With DD-RSH-CAM, we obtain for paratellurite (TeO2) (biaxial ε∥ = +2%, (001) plane) an onset energy of strong light absorption (abs. coeff. 10/μm) of 5.063 eV, a reflectance R at λ = 589 nm of 13.46 %, a refractive index at 589 nm of 2.159, a k (589 nm) of 0.000, a refractive index at 193 nm of 2.677 and a k (193 nm) of 1.266. Experiment gives unstrained TeO2 (P41212) a refractive index of 2.26 (at 633 nm).

Calculations on SrNiH6 (R-3m) with rMS-RPBEl yield an onset energy of strong light absorption (abs. coeff. 10/μm) of 3.173 eV, a reflectance R at λ = 589 nm of 16.50 %, a refractive index at 589 nm of 2.368, a k (589 nm) of 0.000, a refractive index at 193 nm of 1.534 and a k (193 nm) of 0.774.